DFT results

At the DFT (PBEsol) level, LaTeSe2O in P4/nmm shows a D(E) averaged from about 0.2 eV below to about 0.2 eV above EF of 0.160 states/eV per atom.